Crystal	Space group	System	Functional	Result
NbWSe₄	P6̄m2	-	rev-vdW-DF2	density of electronic states g(E) within roughly 0.2 eV on either side of the Fermi level 0.472 states/eV per atom
HfMoP₂	Imm2	under uniaxial strain of -1.6% in the [001] direction	SCAN	density of electronic states g(E) within roughly 0.2 eV on either side of the Fermi level 0.156 states/eV per atom; average electron speed at the Fermi level 3.277 10⁵ m/s